{"compound": "non-crystalline Si-La-Zr-O-N (cation ratio Si:La:Zr = 58:28:14, N/(N+O) = 0.07)", "method": "r²SCAN+rVV10", "remark": "a learned potential made the glass", "material density [g/cm^3]": 4.150, "modulus of elasticity [GPa]": 83.5, "mean number of nearest neighbours around a cation": 5.20, "average bond distance [angstrom]": 2.062, "formation energy per atom (E_form) [eV atom⁻¹]": -3.16}
{"compound": "amorphous Al68Si25B7 oxide", "method": "r²SCAN+rVV10", "remark": "a learned potential made the glass", "material density [g/cm^3]": 2.849, "modulus of elasticity [GPa]": 112, "mean number of nearest neighbours around a cation": 4.31, "average bond distance [angstrom]": 1.746, "formation energy per atom (E_form) [eV atom⁻¹]": -3.07}
{"compound": "non-crystalline Ga–Si–Se (17 at.% Ga, 24 at.% Si and 59 at.% Se)", "method": "r²SCAN+rVV10", "remark": "a learned potential made the glass", "material density [g/cm^3]": 3.909, "modulus of elasticity [GPa]": 25.3, "CN_avg": 2.87, "average bond distance [angstrom]": 2.359, "formation energy per atom (E_form) [eV atom⁻¹]": -0.427}
{"compound": "amorphous Fe56Co19B15W10", "method": "DFT-r2SCAN", "remark": "a learned potential made the glass", "material density [g/cm^3]": 9.290, "CN_avg": 12.3, "average bond distance [angstrom]": 2.513, "formation energy per atom (E_form) [eV atom⁻¹]": 0.109}
{"compound": "non-crystalline Ta₀.₆₈Zr₀.₁₅Ba₀.₀₉Si₀.₀₈Ox", "method": "r²SCAN+rVV10", "remark": "a learned potential made the glass", "material density [g/cm^3]": 6.751, "modulus of elasticity [GPa]": 81.6, "mean number of nearest neighbours around a cation": 5.88, "average bond distance [angstrom]": 2.082, "formation energy per atom (E_form) [eV atom⁻¹]": -3.15}
{"compound": "non-crystalline Ge–Te–Se (5 at.% Ge, 85 at.% Te and 10 at.% Se)", "method": "r²SCAN+rVV10", "remark": "a learned potential made the glass", "material density [g/cm^3]": 5.582, "modulus of elasticity [GPa]": 18.4, "CN_avg": 2.34, "average bond distance [angstrom]": 2.776, "formation energy per atom (E_form) [eV atom⁻¹]": 0.0993}
{"compound": "non-crystalline Zr₀.₇₁Nb₀.₁₉Ta₀.₁Ox", "method": "r²SCAN+rVV10", "remark": "a learned potential made the glass", "material density [g/cm^3]": 5.704, "modulus of elasticity [GPa]": 119, "mean number of nearest neighbours around a cation": 6.41, "average bond distance [angstrom]": 2.098, "formation energy per atom (E_form) [eV atom⁻¹]": -3.42}
{"compound": "non-crystalline Hf₀.₇₄La₀.₁₈Si₀.₀₈Ox", "method": "r²SCAN+rVV10", "remark": "a learned potential made the glass", "material density [g/cm^3]": 8.333, "modulus of elasticity [GPa]": 132, "mean number of nearest neighbours around a cation": 6.38, "average bond distance [angstrom]": 2.169, "formation energy per atom (E_form) [eV atom⁻¹]": -3.70}
{"compound": "non-crystalline yttrium aluminum oxide (Al/(Y+Al) = 0.39)", "method": "r²SCAN+rVV10", "remark": "a learned potential made the glass", "material density [g/cm^3]": 4.509, "modulus of elasticity [GPa]": 125, "mean number of nearest neighbours around a cation": 5.64, "average bond distance [angstrom]": 2.151, "formation energy per atom (E_form) [eV atom⁻¹]": -3.61}
{"compound": "non-crystalline Ge–Sb–Te–Se (27 at.% Ge, 10 at.% Sb, 41 at.% Te and 22 at.% Se)", "method": "r²SCAN+rVV10", "remark": "a learned potential made the glass", "material density [g/cm^3]": 5.215, "modulus of elasticity [GPa]": 20.0, "CN_avg": 2.69, "average bond distance [angstrom]": 2.634, "formation energy per atom (E_form) [eV atom⁻¹]": -0.0335}
{"compound": "a-Fe–Nb–Ta–Si (56 at.% Fe, 16 at.% Nb, 12 at.% Ta and 16 at.% Si)", "method": "DFT-r2SCAN", "remark": "a learned potential made the glass", "material density [g/cm^3]": 8.845, "CN_avg": 12.5, "average bond distance [angstrom]": 2.690, "formation energy per atom (E_form) [eV atom⁻¹]": -0.0531}
{"compound": "amorphous W58Co42", "method": "DFT-r2SCAN", "remark": "a learned potential made the glass", "material density [g/cm^3]": 15.77, "CN_avg": 12.6, "average bond distance [angstrom]": 2.716, "formation energy per atom (E_form) [eV atom⁻¹]": 0.317}
{"compound": "amorphous Hf74Ta14Si12 oxide", "method": "r²SCAN+rVV10", "remark": "a learned potential made the glass", "material density [g/cm^3]": 8.394, "modulus of elasticity [GPa]": 134, "mean number of nearest neighbours around a cation": 5.98, "average bond distance [angstrom]": 2.044, "formation energy per atom (E_form) [eV atom⁻¹]": -3.52}
{"compound": "a-Fe–Co–B (60 at.% Fe, 14 at.% Co and 26 at.% B)", "method": "DFT-r2SCAN", "remark": "a learned potential made the glass", "material density [g/cm^3]": 7.378, "CN_avg": 12.0, "average bond distance [angstrom]": 2.427, "formation energy per atom (E_form) [eV atom⁻¹]": -0.00865}
{"compound": "amorphous As33Sb18S49", "method": "a learned potential", "mass density ρ_m [g/cm^3]": 3.686, "number of atoms per unit volume [atoms/nm³]": 35.60, "⟨CN⟩": 2.528}
{"compound": "amorphous Hf54Ta25Y14Si7 oxide", "method": "r²SCAN+rVV10", "remark": "a learned potential made the glass", "material density [g/cm^3]": 8.136, "modulus of elasticity [GPa]": 130, "mean number of nearest neighbours around a cation": 6.21, "average bond distance [angstrom]": 2.092, "formation energy per atom (E_form) [eV atom⁻¹]": -3.52}
{"compound": "non-crystalline TiPbOx (Ti:Pb = 88:12)", "method": "r²SCAN+rVV10", "remark": "a learned potential made the glass", "material density [g/cm^3]": 4.628, "modulus of elasticity [GPa]": 95.1, "mean number of nearest neighbours around a cation": 5.66, "average bond distance [angstrom]": 2.029, "formation energy per atom (E_form) [eV atom⁻¹]": -3.13}
{"compound": "non-crystalline germanium-selenium (40 at.% Ge and 60 at.% Se)", "method": "a learned potential", "mass density ρ_m [g/cm^3]": 4.378, "number of atoms per unit volume [atoms/nm³]": 34.49, "⟨CN⟩": 2.802}
{"compound": "non-crystalline Ta₀.₄Nb₀.₃Ti₀.₃Ox", "method": "r²SCAN+rVV10", "remark": "a learned potential made the glass", "material density [g/cm^3]": 5.660, "modulus of elasticity [GPa]": 100, "mean number of nearest neighbours around a cation": 5.78, "average bond distance [angstrom]": 1.967, "formation energy per atom (E_form) [eV atom⁻¹]": -3.04}
{"compound": "a-Co–Y–B (85 at.% Co, 5 at.% Y and 10 at.% B)", "method": "DFT-r2SCAN", "remark": "a learned potential made the glass", "material density [g/cm^3]": 8.215, "CN_avg": 12.2, "average bond distance [angstrom]": 2.505, "formation energy per atom (E_form) [eV atom⁻¹]": 0.0503}
{"compound": "a-Fe–Ge–P (67 at.% Fe, 10 at.% Ge and 23 at.% P)", "method": "DFT-r2SCAN", "remark": "a learned potential made the glass", "material density [g/cm^3]": 7.075, "CN_avg": 11.4, "average bond distance [angstrom]": 2.553, "formation energy per atom (E_form) [eV atom⁻¹]": -0.105}
{"compound": "non-crystalline La₀.₆₂Si₀.₂₃Hf₀.₀₉Al₀.₀₆Ox", "method": "r²SCAN+rVV10", "remark": "a learned potential made the glass", "material density [g/cm^3]": 5.647, "modulus of elasticity [GPa]": 84.9, "mean number of nearest neighbours around a cation": 6.03, "average bond distance [angstrom]": 2.305, "formation energy per atom (E_form) [eV atom⁻¹]": -3.58}
{"compound": "non-crystalline germanium-selenium (30 at.% Ge and 70 at.% Se)", "method": "r²SCAN+rVV10", "remark": "a learned potential made the glass", "material density [g/cm^3]": 4.052, "modulus of elasticity [GPa]": 14.1, "CN_avg": 2.61, "average bond distance [angstrom]": 2.377, "formation energy per atom (E_form) [eV atom⁻¹]": -0.183}
{"compound": "non-crystalline Al-Si-O-N (cation ratio Al:Si = 55:45, N/(N+O) = 0.11)", "method": "a learned potential", "mass density ρ_m [g/cm^3]": 2.659, "number of atoms per unit volume [atoms/nm³]": 79.19, "mean cation co-ordination number": 4.176}